DFT results

According to r2SCAN meta-GGA, AuLaMgPt [R3m] has a volume per atom of 22.4 Å^3/atom.
According to r2SCAN meta-GGA, La2Cr2C2N [C2/m] has a volume per atom of 14.5 Å^3/atom.